formula, case, functional, result
TS1 for HF-induced cleavage of the Si-Si bond of the Si cluster model Si(SiH3)(OH)2-SiH3 in water, "2 further explicit waters, etchant at 1 mol/L, associative path; at this point: Si-F forms and 2 H transfers", ωB97M-V/SMD//B3LYP-D4, Si-Si Wiberg bond order (bond to the leaving group) 0.92; intrinsic atomic orbital charge on the central Si 1.12 e; intrinsic atomic orbital charge on the leaving Si 0.33 e; Si-F Wiberg bond order (forming bond) 0.31
second transition state in the aqueous oxidation of the Si-Si bond of Si(OH)3-SiH2PH2 (a cluster model of phosphorus-doped silicon) by HO2⁻, "3 further explicit waters, etchant at 1 mol/L, multistep oxidation; at this point: Si-O forms, Si-Si breaks, O-O breaks and H transfer", ωB97M-V/SMD//B3LYP-D4, Si-Si Wiberg bond order (bond to the leaving group) 0.60; intrinsic atomic orbital charge on the central Si 1.62 e; intrinsic atomic orbital charge on the leaving Si 0.30 e
first transition state in the aqueous oxidation of the Si-Si bond of SiF3-Si(SiH3)(GeH3)2 (a cluster model of SiGe) by peracetic acid, "3 further explicit waters, etchant at 1 mol/L, multistep oxidation; at this point: Si-O forms and H transfer", ωB97M-V/SMD//B3LYP-D4, Si-Si Wiberg bond order (bond to the leaving group) 0.90; intrinsic atomic orbital charge on the central Si 1.67 e; intrinsic atomic orbital charge on the leaving Si -0.18 e; Si-O Wiberg bond order (forming bond) 0.28
first transition state in the aqueous oxidation of the Si-Si bond of SiH(SiH3)(OH)-SiH3 (a cluster model of silicon) by H2O2 with F⁻, "3 further explicit waters, etchant at 1 mol/L, its parts already together, multistep oxidation; at this point: Si-O forms and H transfer", ωB97M-V/SMD//B3LYP-D4, Si-Si Wiberg bond order (bond to the leaving group) 0.97; intrinsic atomic orbital charge on the central Si 0.66 e; intrinsic atomic orbital charge on the leaving Si 0.36 e; Si-O Wiberg bond order (forming bond) 0.17
"intermediate in the aqueous oxidation of the Si-Si bond of SiF2-Si on an edge of a ten-atom cage cut from silicon and capped with H, as on a (100) face (a cluster model of silicon) by H2O2 with F⁻", "3 further explicit waters, etchant at 1 mol/L, its parts already together, multistep oxidation; at this point: adduct", ωB97M-V/SMD//B3LYP-D4, Si-Si Wiberg bond order (bond to the leaving group) 0.90; intrinsic atomic orbital charge on the central Si 1.24 e; intrinsic atomic orbital charge on the leaving Si -0.04 e
second transition state in the aqueous oxidation of the Si-Si bond of SiH3-SiH3 (a cluster model of silicon) by HO2⁻, "2 further explicit waters, etchant at 1 mol/L, multistep oxidation; at this point: Si-O forms, Si-Si breaks and O-O breaks", ωB97M-V/SMD//B3LYP-D4, Si-Si Wiberg bond order (bond to the leaving group) 0.70; intrinsic atomic orbital charge on the central Si 0.32 e; intrinsic atomic orbital charge on the leaving Si 0.66 e; Si-O Wiberg bond order (forming bond) 0.19
second intermediate in the aqueous cleavage of the Si-Si bond of SiF3-Si(SiH3)2GeH3 (a cluster model of SiGe) by HF2⁻, "3 further explicit waters, etchant at 1 mol/L, associative path; at this point: adduct", ωB97M-V/SMD//B3LYP-D4, Si-Si Wiberg bond order (bond to the leaving group) 0.73; intrinsic atomic orbital charge on the central Si 1.76 e; intrinsic atomic orbital charge on the leaving Si -0.23 e